Simulation summary

scalar-relativistic r2SCAN predicts that a free pair of neutral neon and manganese atoms (for the lowest state found, signed by the polarity of the manganese end) has a μ(R = 1.5 Å) of -3.13 D, a μ(R = 1.6 Å) of -2.86 D, a μ(R = 1.8 Å) of -2.42 D, a μ(R = 2 Å) of -2.03 D, a μ(R = 2.2 Å) of -1.66 D and a μ(R = 2.4 Å) of -1.32 D.
LAK on r2SCAN geometries predicts that an H atom (neighbours Zn at 1.72 Å (which has 5 O), Zn at 1.81 Å (4 O); nearest O at 2.49 and 2.53 Å) with the most spin in its sphere at interstitial H (charge 0; as H on metal; nearest metals Zn at 1.7 Å, Zn at 1.8 Å, Ga at 3.2 Å, Ga at 3.3 Å and Ga at 3.3 Å) in amorphous Ga-Zn-O with Ga:Zn = 1:1 (remark: a learned potential made the glass; the structure isn't a minimum in HSE06; this form is never the stable one in HSE06) has a ¹H isotropic hyperfine coupling constant of 708 MHz, a ¹H A-tensor principal value (smallest by absolute value) of 706 MHz, a ¹H hyperfine interaction along the principal axis of second-strongest coupling of 708 MHz and a ¹H hyperfine interaction along the principal axis of strongest coupling of 712 MHz.
rev-vdW-DF2 predicts that the band of the antisymmetric Ga-N stretch of NH bonded to three Ga (mixed with the skeletal bend at NH bonded to three Ga; 2 modes per cell) at the reacting site after the step H2O(g) → OH* + H* (at two bonded surface atoms (bare Ga and bare N)) on clean GaN(10-10) (1.3 nm² cell) (remark: the product may have lower forms; less sure, as it couples to atoms that were held) has a harmonic band position averaged over modes with intensities as weights of 572 cm^-1.
scalar-relativistic r2SCAN gives a free pair of neutral neon and rhodium atoms (lowest-energy state found, classical scattering from the repulsive branch, Rh incident on Ne at rest, as a function of laboratory energy) (remark: not checked against measurements) a cross-section for nuclear stopping at an energy of 610 eV of 527 eV Å², a cross-section for nuclear stopping at an energy of 1830 eV of 922 eV Å², a cross-section for nuclear stopping at an energy of 6099 eV of 1550 eV Å² and a cross-section for nuclear stopping at an energy of 18298 eV of 2190 eV Å².
r2SCAN+rVV10//rev-vdW-DF2 gives CH3Br adsorbed on Mo(111) (remark: the same calculation in rev-vdW-DF2 missed its lab check) a surface binding energy of the adsorbate, Eb (negative if bound) of -0.88 eV and a formation energy relative to CH4(g), HBr(g) and H2(g) of -0.03 eV.
LAK on r2SCAN geometries gives an In atom (bonded to 6 O; 3.92 Å from the defect) at an O vacancy (charge 0; the missing O was bonded to 2 In and 1 Ga; nearest metals In at 1.6 Å, In at 1.8 Å, Ga at 2.8 Å, In at 3.2 Å and In at 3.9 Å) in amorphous oxide with a metal composition of In:Ga:Zn = 4:1:1 (remark: such values missed their lab check, which had only other elements; a learned potential made the glass; includes a lasting rearrangement of the glass) a ¹¹⁵In quadrupole coupling C_Q (eQV_zz/h) of 239 MHz.
r2SCAN meta-GGA predicts that N_Te at the (111) CTB in CdTe [F-43m] (rotational twin, defect charge q = -1) (remark: not checked against measurements) has a dopant segregation energy at the site closest to the fault plane, taken from the side of the polar fault with the lower dopant energy, negative values meaning segregation is favored of 0.018 eV and a dopant segregation energy at the most favorable site near the fault, taken from the side of the polar fault with the lower dopant energy, negative values meaning segregation is favored of 0.009 eV.
r2SCAN+rVV10 gives SiMe3(NHSiMe3) adsorbed on Si(100)-(2×1), with one H on each dimer atom (associative (non-dissociative) adsorption at 0.85 nm⁻²) a d_min(N_ads···H_surf), nonbonded of 2.71 Å.
HSE06 hybrid DFT predicts that an aluminum interstitial defect (Al(i)) in α-Si3N4 (remark: a lower state may be missing; a charge may not be stable; the host's gap may be too narrow; this method missed its lab check) has an ε(2-/3-) − Ev of 4.86 eV and an Ec − ε(2-/3-) of 1.28 eV.
harmonic transition-state theory on rev-vdW-DF2 gives the reaction Al(N(CH3)2)2(Me-amd)* → Al(N(CH3)2)2* + Me-amd* on Al-terminated θ-CuAl2(001) (Me-amd: N,N'-dimethylacetamidinate) (remark: this method missed its lab check on barriers) a decadic logarithm of the forward rate coefficient in s⁻¹ at 200 °C of 6.9, a decadic logarithm of the forward rate coefficient in s⁻¹ at 300 °C of 8.4, a decadic logarithm of the forward rate coefficient in s⁻¹ at 400 °C of 9.4, a log10 of the site-normalized backward rate constant in s⁻¹ at unit coverages, 300 °C of 4.5 and a base-10 logarithm of the reactive sticking coefficient at 300 °C of 0.0.
rev-vdW-DF2 gives Ir(EtCp)(cod) adsorbed on Ir(111) (cod: 1,5-cyclooctadiene) a ΔE_ZPE upon adsorption of -0.01 eV, a q_Bader(ads) of 0.36 e, a ΔWF on adsorption, 1.61 nm² per adsorbate of -1.56 eV and a harmonic ν_max of the adsorbate of 3129 cm^-1.
RPBE on r2SCAN geometries gives a platinum interstitial defect (Pt(i)) in Ti2N [P42/mnm] (remark: not checked against measurements) a heat of solution of Pt from bulk platinum of 3.52 eV.